{"compound": "Li2Tl2STe3", "space_group": "C2", "system": "+1% biaxial strain in the (001) plane", "method": "HSE06", "maximum distance from Tl to its first-shell neighbors [Å]": 2.855, "strain component in the direction normal to (001) [%]": -1.004}
{"compound": "lithium thallium chloride (LiTlCl2)", "space_group": "Cmcm", "system": "-3% biaxial strain in the (010) plane", "method": "r²SCAN", "maximum distance from Tl to its first-shell neighbors [Å]": 3.277, "strain component in the direction normal to (010) [%]": 3.154}
{"compound": "Tl3TeBr", "space_group": "C2/m", "system": "-3% biaxial strain in the (100) plane", "method": "HSE06", "maximum distance from Tl to its first-shell neighbors [Å]": 4.227, "strain component in the direction normal to (100) [%]": 3.948}
{"compound": "KTlSeS", "space_group": "Ima2", "system": "+2.25% uniaxial strain along [010]", "method": "r²SCAN", "maximum distance from Tl to its first-shell neighbors [Å]": 2.689, "⟨ε_⊥⟩ [%]": -0.373}